Simulation summary

r2SCAN+D4 gives the (0001) surface of Cu3Si in P63/mmc (6.1 Å film) a surface formation energy of 1.55 J/m².
HSE06 predicts that the (001) surface of Mo3Pd2N in P4132 (8.5 Å film) (remark: doubtful: it includes the strain energy of another functional's geometry) has a surface formation energy of 2.74 J/m².
PBEsol gives the (11-20) surface of Mg2HgZn2Se5 in R3m (6.2 Å film) a surface formation energy of 0.40 J/m².
r2SCAN+SOC predicts that the Hf2Zr3C2N3 (110) surface in #139 (9.2 Å slab) (remark: doubtful: it includes the strain energy of another functional's geometry) has a surface formation energy of 1.62 J/m².
r2SCAN+SOC gives the (0001) surface of Rh2Pd in P-3m1 (13.2 Å film) a surface formation energy of 2.47 J/m².
r2SCAN+D3(BJ) predicts that the (10-10) surface of CaAg2Ga in R-3m (6.5 Å film) has a surface formation energy of 1.05 J/m².
MACE-MPA-0 (machine-learned potential) predicts that the Pd3Au (100) surface in #139 (7.9 Å slab) has a surface formation energy of 1.43 J/m².
r²SCAN predicts that the Y2Zr2N3 (001) surface in #12 (16.6 Å slab) has a surface formation energy of 1.80 J/m².
PBEsol predicts that the (110) surface of Rb2CuCl2Br2 in Cmce (9.8 Å film) has a surface formation energy of 0.16 J/m².
r²SCAN predicts that the TiWN2 (11-20) surface in #156 (6.1 Å slab) has a surface formation energy of 1.37 J/m².
MEAM (force field) gives the (100) surface of D022 VPt3 in I4/mmm (7.7 Å film) a surface formation energy of 2.59 J/m².
LDA gives the Np2Pd2In (100) surface in #127 (3.8 Å slab) (remark: not the ground state) a surface formation energy of 1.64 J/m².
r2SCAN+rVV10 predicts that the ThCr2Si2-type BaRu2As2 (101) surface (11.8 Å slab) (remark: doubtful: it includes the strain energy of another functional's geometry) has a surface formation energy of 1.52 J/m².
HSE06 predicts that the orthorhombic Pt3Si (001) surface (13.8 Å slab) (remark: doubtful: it includes the strain energy of another functional's geometry) has a surface formation energy of 1.85 J/m².
PBEsol gives the (100) surface of GaAlNAs in Pmn21 (8.7 Å film) a surface formation energy of 0.71 J/m².
BLYP predicts that the MgAg2Zn (110) surface in #225 (6.8 Å slab) (remark: doubtful: it includes the strain energy of another functional's geometry) has a surface formation energy of 0.37 J/m².
r²SCAN gives the (100) surface of Y2ScInN4 in Pmm2 (11.9 Å film) a surface formation energy of 1.03 J/m².
vdW-DF-cx gives the Y5PtS4 (100) surface in #139 (7.8 Å slab) (remark: doubtful: it includes the strain energy of another functional's geometry) a surface formation energy of 1.48 J/m².
HSE06 gives the K4ZnSb2 (11-20) surface in #166 (8.9 Å slab) a surface formation energy of 0.27 J/m².
r²SCAN predicts that the (11-20) surface of Rh4Co in R-3m (5.3 Å film) has a surface formation energy of 2.47 J/m².
r²SCAN predicts that the Sr3Pd2Sn3 (010) surface in #12 (7.0 Å slab) has a surface formation energy of 1.04 J/m².
MACE-MPA-0 (machine-learned potential) predicts that the Sr2P (10-11) surface in #166 (11.2 Å slab) has a surface formation energy of 0.45 J/m².
HSE06 gives the CaIrP (100) surface in #109 (8.3 Å slab) (remark: doubtful: it includes the strain energy of another functional's geometry) a surface formation energy of 1.12 J/m².
HSE06 predicts that the KHBr2 (11-20) surface in #194 (5.1 Å slab) has a surface formation energy of 0.08 J/m².
HSE06 predicts that the Ti2AlC (11-20) surface in #160 (9.1 Å slab) (remark: doubtful: it includes the strain energy of another functional's geometry) has a surface formation energy of 2.62 J/m².
r²SCAN gives the Rb2Li2PbO4 (010) surface in #12 (3.4 Å slab) a surface formation energy of 0.68 J/m².
MS0 gives the (10-11) surface of Ti2Pd2Sn in R-3m (3.7 Å film) (remark: doubtful: it includes the strain energy of another functional's geometry) a surface formation energy of 1.83 J/m².
CHGNet 0.3.0 (machine-learned potential) predicts that the TbAl2Ge2 (11-20) surface in #164 (4.2 Å slab) has a surface formation energy of 0.65 J/m².
OFR2 gives the (110) surface of FeAs4 in C2/m (10.5 Å film) (remark: doubtful: it includes the strain energy of another functional's geometry) a surface formation energy of 1.39 J/m².
LDA predicts that the YInGaN3 (100) surface in #4 (10.6 Å slab) (remark: doubtful: it includes the strain energy of another functional's geometry) has a surface formation energy of 1.69 J/m².
HISS predicts that the GdCuOSe (100) surface in #129 (7.8 Å slab) (remark: doubtful: it includes the strain energy of another functional's geometry) has a surface formation energy of 0.98 J/m².
PET-OMat-S (machine-learned potential) predicts that the Sc3Ir2Ni (101) surface in #123 (9.0 Å slab) has a surface formation energy of 1.82 J/m².